r2SCAN+rVV10 shifted to the HSE06 gap predicts that triclinic C10H22Cl2N2O4 (space group P-1) has a photon energy hν at the 1 per micron onset of direct absorption of 6.66 eV, a computed absorption onset energy minus bandgap of 0.03 eV, a photon energy hν at the 10 per micron onset of direct absorption of 6.96 eV, a direct absorption coefficient at 589 nm of 0.00 per μm and an ideal PCE at 0.5 μm absorber thickness (direct transitions only) of 0.0 %.
r2SCAN+rVV10 shifted to the HSE06 gap gives tetragonal CsCdBr2F (space group P4/mmm) a photon energy hν at the 1 per micron onset of direct absorption of 3.43 eV, a computed absorption onset energy minus bandgap of 0.59 eV, a photon energy hν at the 10 per micron onset of direct absorption of 5.00 eV, a direct absorption coefficient at 589 nm of 0.00 per μm and an ideal PCE at 0.5 μm absorber thickness (direct transitions only) of 1.2 %.
r2SCAN+U shifted to the HSE06 gap predicts that orthorhombic Na2AlCrF8 (space group Cmmm) has a photon energy hν at the 1 per micron onset of direct absorption of 7.22 eV, a computed absorption onset energy minus bandgap of 2.05 eV, a photon energy hν at the 10 per micron onset of direct absorption of 8.46 eV, a direct absorption coefficient at 589 nm of 0.00 per μm and an ideal PCE at 0.5 μm absorber thickness (direct transitions only) of 0.0 %.
r2SCAN shifted to the HSE06 gap gives orthorhombic K3OsN3 (space group Cmcm) a photon energy hν at the 1 per micron onset of direct absorption of 3.97 eV, a computed absorption onset energy minus bandgap of 0.46 eV, a photon energy hν at the 10 per micron onset of direct absorption of 4.64 eV, a direct absorption coefficient at 589 nm of 0.00 per μm and an ideal PCE at 0.5 μm absorber thickness (direct transitions only) of 0.3 %.
r2SCAN+U+rVV10 shifted to the HSE06 gap gives monoclinic BaPb2MnBr8 (space group P2/m) a photon energy hν at the 1 per micron onset of direct absorption of 4.03 eV, a computed absorption onset energy minus bandgap of 0.28 eV, a photon energy hν at the 10 per micron onset of direct absorption of 4.40 eV, a direct absorption coefficient at 589 nm of 0.00 per μm and an ideal PCE at 0.5 μm absorber thickness (direct transitions only) of 0.0 %.
r2SCAN+rVV10 shifted to the HSE06 gap gives trigonal NaMgNpCl6 (space group P-31c) a photon energy hν at the 1 per micron onset of direct absorption of 5.00 eV, a computed absorption onset energy minus bandgap of 1.07 eV, a photon energy hν at the 10 per micron onset of direct absorption of 5.10 eV, a direct absorption coefficient at 589 nm of 0.00 per μm and an ideal PCE at 0.5 μm absorber thickness (direct transitions only) of 0.0 %.
r2SCAN shifted to the HSE06 gap predicts that tetragonal SrAg2F8 (space group I-4) has a photon energy hν at the 1 per micron onset of direct absorption of 3.84 eV, a computed absorption onset energy minus bandgap of 0.02 eV, a photon energy hν at the 10 per micron onset of direct absorption of 3.96 eV, a direct absorption coefficient at 589 nm of 0.00 per μm and an ideal PCE at 0.5 μm absorber thickness (direct transitions only) of 0.2 %.
r2SCAN+rVV10 shifted to the HSE06 gap predicts that C16H13NO4S (space group P-1) has a photon energy hν at the 1 per micron onset of direct absorption of 3.56 eV, a computed absorption onset energy minus bandgap of 0.12 eV, a photon energy hν at the 10 per micron onset of direct absorption of 3.56 eV, a direct absorption coefficient at 589 nm of 0.00 per μm and an ideal PCE at 0.5 μm absorber thickness (direct transitions only) of 1.0 %.
r2SCAN+U shifted to the HSE06 gap predicts that Mg2VF6 (space group P42/mnm) has a photon energy hν at the 1 per micron onset of direct absorption of 7.69 eV, a computed absorption onset energy minus bandgap of 3.80 eV, a photon energy hν at the 10 per micron onset of direct absorption of 9.62 eV, a direct absorption coefficient at 589 nm of 0.00 per μm and an ideal PCE at 0.5 μm absorber thickness (direct transitions only) of 0.0 %.
r2SCAN shifted to the HSE06 gap gives orthorhombic LiNd4AuO8 (space group Cmmm) (remark: 4f levels left out) a photon energy hν at the 1 per micron onset of direct absorption of 4.26 eV, a computed absorption onset energy minus bandgap of 0.80 eV, a photon energy hν at the 10 per micron onset of direct absorption of 4.99 eV, a direct absorption coefficient at 589 nm of 0.00 per μm and an ideal PCE at 0.5 μm absorber thickness (direct transitions only) of 0.2 %.
r2SCAN shifted to the HSE06 gap gives monoclinic Rb2CO3 (dirubidium carbonate) (space group P21/c) a photon energy hν at the 1 per micron onset of direct absorption of 6.82 eV, a computed absorption onset energy minus bandgap of 1.51 eV, a photon energy hν at the 10 per micron onset of direct absorption of 8.00 eV, a direct absorption coefficient at 589 nm of 0.00 per μm and an ideal PCE at 0.5 μm absorber thickness (direct transitions only) of 0.0 %.
r2SCAN shifted to the HSE06 gap predicts that orthorhombic CsClF2 (space group Pnnm) has a photon energy hν at the 1 per micron onset of direct absorption of 5.87 eV, a computed absorption onset energy minus bandgap of 0.13 eV, a photon energy hν at the 10 per micron onset of direct absorption of 7.49 eV, a direct absorption coefficient at 589 nm of 0.00 per μm and an ideal PCE at 0.5 μm absorber thickness (direct transitions only) of 0.0 %.
r2SCAN shifted to the HSE06 gap predicts that rhombohedral Cs2Sr(TeO3)2 (space group R-3m) has a photon energy hν at the 1 per micron onset of direct absorption of 4.96 eV, a computed absorption onset energy minus bandgap of 0.12 eV, a photon energy hν at the 10 per micron onset of direct absorption of 4.99 eV, a direct absorption coefficient at 589 nm of 0.00 per μm and an ideal PCE at 0.5 μm absorber thickness (direct transitions only) of 0.0 %.
r2SCAN+U shifted to the HSE06 gap predicts that spiroffite (Mn2Te3O8) has a photon energy hν at the 1 per micron onset of direct absorption of 3.86 eV, a computed absorption onset energy minus bandgap of 0.11 eV, a photon energy hν at the 10 per micron onset of direct absorption of 4.61 eV, a direct absorption coefficient at 589 nm of 0.00 per μm and an ideal PCE at 0.5 μm absorber thickness (direct transitions only) of 0.2 %.
r2SCAN+rVV10 shifted to the HSE06 gap predicts that Y3SeBr4Cl3 (space group P3m1) has a photon energy hν at the 1 per micron onset of direct absorption of 4.36 eV, a computed absorption onset energy minus bandgap of 0.15 eV, a photon energy hν at the 10 per micron onset of direct absorption of 4.46 eV, a direct absorption coefficient at 589 nm of 0.00 per μm and an ideal PCE at 0.5 μm absorber thickness (direct transitions only) of 0.0 %.
r2SCAN shifted to the HSE06 gap gives triclinic K4ZnW3O12 (space group P-1) a photon energy hν at the 1 per micron onset of direct absorption of 6.18 eV, a computed absorption onset energy minus bandgap of 0.06 eV, a photon energy hν at the 10 per micron onset of direct absorption of 6.43 eV, a direct absorption coefficient at 589 nm of 0.00 per μm and an ideal PCE at 0.5 μm absorber thickness (direct transitions only) of 0.0 %.
r2SCAN+U shifted to the HSE06 gap predicts that monoclinic Pb2CrUO6 (space group C2/m) has a photon energy hν at the 1 per micron onset of direct absorption of 3.22 eV, a computed absorption onset energy minus bandgap of 0.36 eV, a photon energy hν at the 10 per micron onset of direct absorption of 3.93 eV, a direct absorption coefficient at 589 nm of 0.00 per μm and an ideal PCE at 0.5 μm absorber thickness (direct transitions only) of 2.7 %.
r2SCAN+rVV10 shifted to the HSE06 gap predicts that tetragonal Na3LiTe2 (space group P-4m2) has a photon energy hν at the 1 per micron onset of direct absorption of 3.12 eV, a computed absorption onset energy minus bandgap of 0.02 eV, a photon energy hν at the 10 per micron onset of direct absorption of 4.00 eV, a direct absorption coefficient at 589 nm of 0.00 per μm and an ideal PCE at 0.5 μm absorber thickness (direct transitions only) of 3.2 %.
r2SCAN shifted to the HSE06 gap predicts that Rb4TiO4 (space group P-1) has a photon energy hν at the 1 per micron onset of direct absorption of 5.20 eV, a computed absorption onset energy minus bandgap of 0.89 eV, a photon energy hν at the 10 per micron onset of direct absorption of 6.11 eV, a direct absorption coefficient at 589 nm of 0.00 per μm and an ideal PCE at 0.5 μm absorber thickness (direct transitions only) of 0.0 %.
r2SCAN shifted to the HSE06 gap + spin-orbit coupling predicts that Fr4I3Cl (space group Cmmm) has a photon energy hν at the 1 per micron onset of direct absorption of 4.31 eV, a computed absorption onset energy minus bandgap of 0.08 eV, a photon energy hν at the 10 per micron onset of direct absorption of 5.24 eV, a direct absorption coefficient at 589 nm of 0.00 per μm and an ideal PCE at 0.5 μm absorber thickness (direct transitions only) of 0.0 %.
r2SCAN+rVV10 shifted to the HSE06 gap gives monoclinic RbKSiSeS2 (space group C2/m) a photon energy hν at the 1 per micron onset of direct absorption of 4.12 eV, a computed absorption onset energy minus bandgap of 0.60 eV, a photon energy hν at the 10 per micron onset of direct absorption of 4.68 eV, a direct absorption coefficient at 589 nm of 0.00 per μm and an ideal PCE at 0.5 μm absorber thickness (direct transitions only) of 0.1 %.
r2SCAN shifted to the HSE06 gap predicts that tetragonal LiYCr2O8 (space group I-4m2) has a photon energy hν at the 1 per micron onset of direct absorption of 3.64 eV, a computed absorption onset energy minus bandgap of 0.18 eV, a photon energy hν at the 10 per micron onset of direct absorption of 4.10 eV, a direct absorption coefficient at 589 nm of 0.00 per μm and an ideal PCE at 0.5 μm absorber thickness (direct transitions only) of 0.7 %.
r2SCAN shifted to the HSE06 gap gives monoclinic Pb2Nb2O3(SeO3)4 (space group C2/c) a photon energy hν at the 1 per micron onset of direct absorption of 3.90 eV, a computed absorption onset energy minus bandgap of 0.05 eV, a photon energy hν at the 10 per micron onset of direct absorption of 4.85 eV, a direct absorption coefficient at 589 nm of 0.00 per μm and an ideal PCE at 0.5 μm absorber thickness (direct transitions only) of 0.1 %.
r2SCAN+rVV10 shifted to the HSE06 gap predicts that orthorhombic Rb2CaSe2 (space group Ibam) has a photon energy hν at the 1 per micron onset of direct absorption of 3.62 eV, a computed absorption onset energy minus bandgap of 0.52 eV, a photon energy hν at the 10 per micron onset of direct absorption of 4.25 eV, a direct absorption coefficient at 589 nm of 0.00 per μm and an ideal PCE at 0.5 μm absorber thickness (direct transitions only) of 0.7 %.